Simulation summary

Calculations on K2La2ZrSn3O12 in I4mm, no. 107 with PBE (remark: doubtful: the cell and its end members may not have kept one structure) yield a ΔH_mix relative to KLaSn2O6 (P4/mmm) and KLaZr2O6 (P4/mmm) of -11.33 meV atom⁻¹.
With SevenNet-0 (machine-learned potential), we obtain for KLaZrSnO6 in I4/mmm, no. 139 (remark: doubtful: the cell and its end members may not have kept one structure) a ΔH_mix relative to KLaSn2O6 (P4/mmm) and KLaZr2O6 (P4/mmm) of -24.36 meV atom⁻¹.